DFT results

We ran LDA (VWN) on Sr2NH in P-3m1, no. 164 and found that its theoretical bandgap energy is 1.7 eV.

We ran r2SCAN+SOC on Ta incorporated on the Hf sublattice in HfGe2 in C2/c, no. 15 (1 in every 10 substituted) (remark: doubtful: it includes the strain energy of another functional's geometry) and found that its substitution energy is 1.5 eV.

We ran DFT-PBEsol on a neutral Co monovacancy (14-fold site) in Ga2Co3Mn in Cmmm, no. 65 (simulation box of 24 atoms) and found that its density of electronic states g(E) within roughly 0.4 eV on either side of the Fermi level is 0.721 states/eV per atom, its spin polarization P close to the Fermi level is 27.80 %, its cell spin magnetic moment is 16.31 μB and its maximum site-projected spin moment is 2.946 μB.

When Li incorporated on the Zn sublattice in SnZn2Ag2 in P4/mbm, no. 127 (1 in every 12 substituted) is calculated with hybrid DFT (HSE06), the substitution energy is -0.6 eV.

We ran r2SCAN+rVV10 on a neutral Cl-on-N antisite defect in VNCl4 in P-1, no. 2 (36-site supercell, all Δμ = 0 relative to the elemental phases) and found that its ΔEf is -1.1 eV.

We ran DFT (r2SCAN) on Ir3Y2LaMg3(010) surface in Amm2, no. 38 (thickness t = 12.5 Å) and found that its E_surf is 1.3 J m⁻².

When Ni2MoTi3 in P4/mmm, no. 123 is calculated with r2SCAN+rVV10 (remark: doubtful: it includes the strain energy of another functional's geometry), the heat of formation is -0.3 eV per atom.

We ran r2SCAN+D3(BJ) on Bi incorporated on the Sn sublattice (site 1 of 3) in PtSn3S5Te3 in Cm, no. 8 (1 in every 6 substituted) and found that its density of electronic states g(E) within roughly 0.4 eV on either side of the Fermi level is 0.189 states/eV per atom.

We ran optB86b-vdW on Co12Mo2TaTi in P-6m2, no. 187 and found that its density of electronic states g(E) within roughly 0.4 eV on either side of the Fermi level is 1.014 states/eV per atom.

When CuFrO2(100) surface in Cmcm, no. 63 (thickness t = 5.5 Å) is calculated with DFT (r2SCAN), the E_surf is 0.2 J m⁻².

We ran PBEsol+SOC on Ce2Pd2Cd in P4/mbm and found that its net spin moment is 0.2 μ_B/atom.

When a neutral In-on-Sb antisite (next to 3 B) in InB4Sb5 in Cm (30-atom cell) is calculated with DFT-PBEsol, the density of electronic states g(E) within roughly 0.4 eV on either side of the Fermi level is 0.149 states/eV per atom.

We ran DFT-PBEsol on Ge incorporated on the Al sublattice (site 3 of 3) in Al5Ir4Nb in P4/mmm, no. 123 (1 in every 20 substituted) and found that its density of electronic states g(E) within roughly 0.4 eV on either side of the Fermi level is 0.335 states/eV per atom.

We ran DFT (r2SCAN) on a (100) surface slab of RuCaP (approximately 12 Å thick, indexed in the unit cell of the ordered structure) and found that its density of electronic states g(E) within roughly 0.2 eV on either side of the Fermi level is 0.668 states/eV per atom.

We ran DFT-PBEsol on BaSrPBr in R3m (remark: doubtful) and found that its static dielectric constant κ is 14.

We ran DFT (r2SCAN) on a neutral Zn vacancy (site 1 of 2) in Zn3GaAl12 in P4/mmm (32-atom cell, from the pure elements) and found that its ΔEf is 0.7 eV.

We ran DFT (r2SCAN) on WB2 in R-3m, no. 166 and found that its unit-cell parameter a is 2.928 Å, its unit cell dimension c is 11.56 Å, its density ρ is 11.92 g/cc, its mean NN distance is 1.955 Å and its minimum atomic pair distance r_min is 1.808 Å. Measurements on WB2 (hexagonal) find a density of 12.75 g/cm³.

We ran r2SCAN+rVV10 on Pb incorporated on the Sb sublattice in SnPd4Mn2Sb in R-3m, no. 166 (1 in every 4 substituted) and found that its substitution energy is 0.5 eV.

When Bi2ZnO6(10-10) surface in P-31m, no. 162 (thickness t = 9.5 Å) is calculated with hybrid DFT (HSE06), the IP is 8.0 eV.

When a sheet of In2ZrSe3 in P21/m (1 layer) is calculated with r2SCAN+rVV10+SOC, the electron affinity χ is 4.1 eV.

When Co4IrRu2(11-20) surface in R3m, no. 160 (thickness t = 3.9 Å) is calculated with vdW-DF-C09, the work function is 4.3 eV.

We ran DFT (r2SCAN) on Si2C(100) surface in I-4m2, no. 119 (thickness t = 8.1 Å) and found that its work function is 4.7 eV.

When TiLiSi2O6 pyroxene(001) surface (thickness t = 9.9 Å) is calculated with DFT (r2SCAN), the E_surf is 1.7 J m⁻².

When a neutral Hg monovacancy in BiHgAs in P3m1, no. 156 (simulation box of 27 atoms) is calculated with DFT-PBEsol, the density of electronic states g(E) within roughly 0.4 eV on either side of the Fermi level is 0.304 states/eV per atom.